[rev-vdW-DF2] O3Sb2 (No. 227), +1% (001) biaxial strain: theoretical band gap = 3.0 eV [expt.: unstrained O3Sb2 (senarmontite, Fd-3m): band gap 4.2 eV]
[DFT-PBE] HfZrTi2O8 (Pmm2): theoretical band gap = 2.3 eV